First-principles data

| formula | symmetry | method | remark | harmonic mean of the directional hole effective masses [m_0] |
|---|---|---|---|---|
| AlCl3 | R-3 | rVV10 | doubtful | 2.006 |